DFT results

triclinic Sc5P2 [P-1] was studied in DFT (r2SCAN), where its elastic tensor component C11 equals 98.0 GPa, its elastic tensor component C12 equals 68.6 GPa, its elastic tensor component C13 equals 37.2 GPa, its elastic tensor component C22 equals 157 GPa, its elastic tensor component C23 equals 69.0 GPa and its elastic tensor component C33 equals 129 GPa.

triclinic LiMgInMo3O12 [P-1] was studied in DFT (r2SCAN), where its elastic tensor component C45 equals -2.7 GPa, its elastic tensor component C46 equals -0.2 GPa and its elastic tensor component C56 equals -1.5 GPa.

monoclinic Ca2Ru2Si2C [C2/m] was studied in DFT (r2SCAN), where its elastic tensor component C44 equals 59.8 GPa, its elastic tensor component C55 equals 64.5 GPa, its elastic tensor component C66 equals 73.5 GPa, its elastic tensor component C15 equals -18.4 GPa, its elastic tensor component C25 equals 7.4 GPa and its elastic tensor component C35 equals 20.6 GPa.

Within DFT (r2SCAN), cubic MgMnCr4Se8 [F-43m] is found to have an elastic tensor component C11 of 99.7 GPa, an elastic tensor component C12 of 59.8 GPa and an elastic tensor component C44 of 37.5 GPa.